Si₂Cl₆ adsorbed on an IrSi(011) slab (axes b < a < c), Si-terminated and precovered with 19.1 Ir per nm², surface cell area 1.57 nm²
functional: optB88-vdW//rev-vdW-DF2
remark: the same calculation in rev-vdW-DF2 missed its lab check on clean surfaces; the surface itself rearranges; it binds differently on the clean surface
change in adsorption energy from the clean surface (positive if weaker): -0.18 eV

TaCl₅ adsorbed on the Si-terminated (101̄2) face of TaSi₂ after preadsorption of 3.9 N(CH₃)₂ species per nm², surface cell area 1.53 nm²
functional: r2SCAN+rVV10//rev-vdW-DF2
remark: the same calculation in rev-vdW-DF2 missed its lab check on clean surfaces; it binds differently on the clean surface
change in adsorption energy from the clean surface (positive if weaker): 1.15 eV

MoBr₄_ad on the Si termination of tetragonal MoSi₂(112) already bearing H adatoms at an areal density of 7.3 nm⁻², surface cell area 1.24 nm²
functional: r2SCAN+rVV10//rev-vdW-DF2
remark: the same calculation in rev-vdW-DF2 missed its lab check on clean surfaces; the surface itself rearranges; the layer rearranges into a higher form than its reference, and a lower one may exist; it may split as it lands
change in adsorption energy from the clean surface (positive if weaker): 1.16 eV

CH₂OH/Ir(211) with 1.6 acac nm⁻² preadsorbed, 1.82 nm² cell, acac: acetylacetonate
functional: optB88-vdW//rev-vdW-DF2
remark: the same calculation in rev-vdW-DF2 missed its lab check on clean surfaces; an adsorbed state may be short-lived; the layer has a lower arrangement that the search missed; the search may have missed a lower arrangement of the layer; the clean surface's cell may differ in width
change in adsorption energy from the clean surface (positive if weaker): 0.03 eV

atomic I on acac-precovered Rh(111) (1.9 acac/nm²), 1.57 nm² cell, acac: acetylacetonate
functional: optB88-vdW//rev-vdW-DF2
remark: the same calculation in rev-vdW-DF2 missed its lab check on clean surfaces; the clean surface's cell may differ in width
change in adsorption energy from the clean surface (positive if weaker): -0.01 eV

Rh(CH₂CHCH₂) on Al/Rh-terminated RhAl(110) at an initial Al adatom coverage of 11.9 × 10¹⁴ cm⁻², surface cell area 1.01 nm²
functional: rev-vdW-DF2
remark: this method missed its lab check on clean surfaces; it binds differently on the clean surface
change in adsorption energy from the clean surface (positive if weaker): -2.22 eV

NH₂ adsorbed on a (110) molybdenum surface already carrying 2.3 ethylcyclopentadienyl ligands per square nanometer, surface cell area 1.75 nm²
functional: RPBE//rev-vdW-DF2
remark: the same calculation in rev-vdW-DF2 missed its lab check on clean surfaces; the clean surface's cell may differ in width
change in adsorption energy from the clean surface (positive if weaker): 0.69 eV

Al(C₂H₅)₃ adsorbed on F-precovered (11.2 nm⁻²) Al-terminated RuAl(100), surface cell area 1.07 nm²
functional: rev-vdW-DF2
remark: this method missed its lab check on clean surfaces; the layer rearranges into a higher form than its reference, and a lower one may exist; it may split as it lands; it binds differently on the clean surface
change in adsorption energy from the clean surface (positive if weaker): 0.21 eV

SiHI2 adsorbed on Si-terminated tetragonal WSi2(112) precovered with 14.5 F per nm², 1.24 nm² cell
functional: RPBE//rev-vdW-DF2
remark: the same calculation in rev-vdW-DF2 missed its lab check on clean surfaces; the surface itself rearranges; the layer rearranges into a higher form than its reference, and a lower one may exist; an adsorbed state may be short-lived; the layer has a lower arrangement that the search missed; may include a further rebuilding of the surface
change in adsorption energy from the clean surface (positive if weaker): 1.55 eV

adsorbed AlCl₃ on dmap-precovered (2.4 nm⁻²) Al/Ni-terminated NiAl(110), 1.64 nm² cell, dmap: 1-dimethylamino-2-propoxide
functional: optB88-vdW//rev-vdW-DF2
remark: the same calculation in rev-vdW-DF2 missed its lab check on clean surfaces; the layer has a lower arrangement that the search missed; the clean surface's cell may differ in width
change in adsorption energy from the clean surface (positive if weaker): -0.48 eV

Al(CH₃)₂Cl adsorbed on F-precovered (15.0 nm⁻²) Al-terminated Al₃Ti(110), surface cell area 1.4 nm²
functional: r2SCAN+rVV10//rev-vdW-DF2
remark: the same calculation in rev-vdW-DF2 missed its lab check on clean surfaces; the surface itself rearranges; the layer rearranges into a higher form than its reference, and a lower one may exist; an adsorbate has partly split; an adsorbed state may be short-lived; the layer has a lower arrangement that the search missed; may include a further rebuilding of the surface; it binds differently on the clean surface
change in adsorption energy from the clean surface (positive if weaker): -0.06 eV

H2O adsorbed on Ru(0001) precovered with 2.5 acac per nm², 1.59 nm² cell, acac: acetylacetonate
functional: RPBE//rev-vdW-DF2
remark: the same calculation in rev-vdW-DF2 missed its lab check on clean surfaces; the clean surface's cell may differ in width
change in adsorption energy from the clean surface (positive if weaker): -0.20 eV

SiH₃Cl adsorbed on Br-precovered (7.4 nm⁻²) Si-terminated Mo₃Si(110), surface cell area 1.35 nm²
functional: r2SCAN+rVV10//rev-vdW-DF2
remark: the same calculation in rev-vdW-DF2 missed its lab check on clean surfaces; it binds differently on the clean surface
change in adsorption energy from the clean surface (positive if weaker): 1.42 eV

SiHCl₃ adsorbed on the Si-terminated (101̄2) face of NbSi₂ after preadsorption of 3.9 N(CH₃)₂ species per nm², surface cell area 1.53 nm²
functional: rev-vdW-DF2
remark: this method missed its lab check on clean surfaces; an adsorbed state may be short-lived
change in adsorption energy from the clean surface (positive if weaker): 0.00 eV

SiH3SiH2SiH2 adsorbed on Ni-terminated δ-Ni2Si(100) (axes b < a < c) precovered with 22.9 Ni per nm², surface cell area 1.05 nm²
functional: optB88-vdW//rev-vdW-DF2
remark: the same calculation in rev-vdW-DF2 missed its lab check on clean surfaces; an adsorbate has partly split
change in adsorption energy from the clean surface (positive if weaker): 0.68 eV

SiH2Cl adsorbed on Si-terminated MnP-type RhSi(011) (axes b < a < c) precovered with 4.4 PF3 per nm², 1.58 nm² cell
functional: rev-vdW-DF2
remark: this method missed its lab check on clean surfaces; an adsorbed state may be short-lived
change in adsorption energy from the clean surface (positive if weaker): 0.89 eV